DFT results

Al on Si's site near the interface of SiO2 on the polar faces of Al0.25Ga0.75N, 5.9 Å into the amorphous SiO2 from interface 1, the metal face, (0001), of Al0.25Ga0.75N against SiO2, at a site bonded to 4 O; DFT-r2SCAN (remark: one site in one model; shallow levels aren't counted); equilibrium charge state with EF = E_VBM of Al0.25Ga0.75N 0.00 e; stable charge state at the CBM of Al0.25Ga0.75N -1 e
Si dangling bond (backed by three N) with the Si replaced by As, near the interface of Si3N4 on the polar faces of Al0.25Ga0.75N, Si3N4/Al0.25Ga0.75N interface #2 (N-polar, (000-1)), 5.1 Å on the amorphous Si3N4 side; HISS (remark: one site in one model; shallow levels aren't counted); equilibrium charge state with EF = E_VBM of Al0.25Ga0.75N 0.00 e; stable charge state at the CBM of Al0.25Ga0.75N -2 e
an O vacancy with added N near the interface of Al2O3 on Al0.25Ga0.75N(0001), 0.8 Å into the amorphous Al2O3 from interface 1, the Ga face, (0001), of Al0.25Ga0.75N against Al2O3; TASK (remark: one site in one model; shallow levels aren't counted); equilibrium charge state with EF = E_VBM of Al0.25Ga0.75N 1 e; stable charge state at the CBM of Al0.25Ga0.75N -1 e